First-principles data

amorphous InGaZnO4 quenched at 270 K/ps, Ga atom (bonded to 4 O at 1.84 to 1.91 Å), quenched structure 3, no defects by HSE06 on r2SCAN geometries (remark: such values missed their lab check; a learned potential made the glass) → ⁷¹Ga quadrupole coupling C_Q (eQV_zz/h) 13.7 MHz
non-crystalline HfO2 with 6.7 surface OH groups per square nanometer, reaction O-H* + HfCp(NMe2)3 → O-Hf(C5H5)(NMe2)2* + HNMe2 (HfCp(NMe2)3 = (cyclopentadienyl)tris(dimethylamido)hafnium) at a full inhibitor layer of hexanethiol (bound by HexSH + OH* → C6H13S* + H2O; 4.2 per nm²), 1.19 nm² periodic slab model by ωB97M-V//r2SCAN+rVV10 (remark: not checked against measurements; from a constrained structure, not a true saddle; one patch of a glass that a learned potential made) → ΔE‡ relative to the separated reactants 4.10 eV, Ea from the adsorbed state 4.91 eV, ETS(inhibited) − ETS(uninhibited), each at its best site 5.91 eV
Si2H6 adsorbed on Mo(110) precovered with 1.7 (CH3)3CN per nm², 1.75 nm² cell by RPBE//rev-vdW-DF2 (remark: the same calculation in rev-vdW-DF2 missed its lab check on clean surfaces; an adsorbed state may be short-lived; only a state on top of the layer, and a chemisorbed one may have been missed; it may split as it lands) → ΔE_ads (negative for stable adsorption) 0.22 eV
Re segregated to the coincidence interface between Mo(110) and Si-terminated 3C-SiC(111), area per solute 0.84 nm², supercell with 6:5 surface cells, rotation angle 19.5°, in-plane strains in SiC of 2.3% and 0.2% by RPBE (remark: the same calculation in r2SCAN missed its lab check; an idealized interface, with no sites tried inside the SiC) → Δ(2γ_int) per solute atom in the Rice-Wang model, solute on the Mo fracture surface (negative = embrittling) 0.06 eV